Simulation summary

| formula | functional | Sn-N distance (new bond in the first product) [Å] | Sn-N Mayer bond order (new bond in the first product) | Hirshfeld charge on the Sn in the first product [e] | H-C distance (new bond in the second product) [Å] | H-C Mayer bond order (new bond in the second product) |
|---|---|---|---|---|---|---|
| the gas-phase protolysis Sn(CH3)(NH2)3 + NH3 → Sn(NH2)4 + CH4 | ωB97X-D3(BJ) | 2.01 | 0.99 | 0.68 | 1.10 | 1.00 |